DFT results

- copper nickel sulfide (CuNiS2) (P3m1), Zn substitutional on Ni (Zn_Ni) (site 3 of 3), 1 in 9: GGA-PBEsol a 3.615 Å, lattice constant c 16.32 Å, ⟨d_NN⟩ (dopant site, 3-fold coordination) 2.348 Å, relative change in volume per atom 1.126 %
- FeSbS (P21/c), (010) surface, 8.8 Å film: GGA-PBEsol (remark: doubtful) specific surface energy 1.22 J/m^2
- B6P (boron subphosphide) (R-3m), C substitutional on P (C_P), 1 in 4: PW91 (remark: doubtful) net spin magnetization integrated over the cell 0.500 μ_B, largest local magnetic moment (spin contribution) 0.010 μ_B
- NaYS2 (R-3m): r²SCAN a 3.972 Å, lattice constant c 19.82 Å; vs measured: a = 3.968, c = 19.89 Å (α-NaFeO2 type, X-ray diffraction)
- PdAuSn2 intermetallic (P-3m1), (11-20) surface, 8.3 Å film: GGA-PBE work function φ 4.30 eV
- titanium niobium nitride (Ti2NbN3) (P-3m1), (10-10) surface, 7.8 Å film: LDA work function φ 3.87 eV
- ordered Cs0.25Rb0.75F (Pm-3m): r²SCAN shear sound speed (polycrystalline) 1.774 km/s, Θ_D (elastic) 205.3 K
- CdI2-type platinum(IV) oxide, nanosheet, 4 layers: LDA valence band maximum below the vacuum level 7.04 eV
- L11 CoPt, (10-10) surface, 3.9 Å film: GGA-PBE net magnetization 1.22 μB/atom
- cobalt nickel silicide (CoNiSi2), film, in (010) orientation,, about 12 Å thick (on the ordered crystal's own axes): GGA-PBEsol work function φ 4.27 eV
- NaLiBa2Pd2H6 (P-3m1): GGA-PBEsol m_e* 0.45 m₀
- zirconium nitride (Zr2N) (P42/mnm), (100) surface, 13.4 Å film: r²SCAN DOS within ~0.2 eV of E_F 0.671 states/eV per atom
- In2GaSb2As (Cm), (010) surface, 4.5 Å film: HSE06+D3(BJ) valence band maximum below the vacuum level 5.31 eV
- Pd2GeSi (Pmc21): optB86b-vdW (remark: doubtful) DOS within ~0.2 eV of E_F 0.253 states/eV per atom
- Ga10P8SbAs (Pm): SCAN (remark: doubtful: it includes the strain energy of another functional's geometry) enthalpy of formation -0.38 eV atom⁻¹
- CuPt-ordered In0.5Ga0.5Sb, (11-20) surface, 11.2 Å film: LDA calculated band gap 0.48 eV; vs measured: bulk In0.5Ga0.5Sb (alloy, F-43m): band gap 0.34 eV
- KO3Cl, film, in (010) orientation,, about 8 Å thick, with S for the outermost O: HSE06@PBE calculated E_g (direct) 4.720 eV
- Ga2AlAsSb2 (I-4m2), (100) surface, 10.7 Å film: GGA-PBEsol DOS within ~0.2 eV of E_F 0.395 states/eV per atom
- tantalum titanium carbide (Ta2TiC3) (C2/m), O substitutional on C (O_C) (next to 6 Ta), under -0.75% of biaxial strain in the (11-20) plane ({110} on the underlying cubic axes), 1 in 12: GGA-PBE a 5.399 Å, lattice parameter b 3.163 Å, lattice constant c 7.603 Å, ⟨d_NN⟩ (dopant site, 6-fold coordination) 2.326 Å, relative change in volume per atom 0.293 %
- ordered NiSi0.25Ge0.75 (P21/m): optB86b-vdW DOS within ~0.4 eV of E_F 0.300 states/eV per atom
- ordered In0.5Al1.5O3 (R3): HSE06@PBE calculated largest energy gap near the Fermi level 5.174 eV, calculated ε(lowest unoccupied) − ε(highest occupied) 5.174 eV
- titanium tantalum carbide (TiTaC2) (Pmm2), neutral Ti vacancy defect (Vac_Ti), 32-atom cell, from the pure elements: GGA-PBE E_form 3.84 eV
- HfGeSi4N8 (I-4): SCAN (remark: doubtful) harmonic mean of the directional hole effective masses 2.391 m₀
- rock-salt magnesium selenide (Fm-3m), (110) surface, 5.8 Å film: GGA-PBEsol valence band maximum below the vacuum level 4.56 eV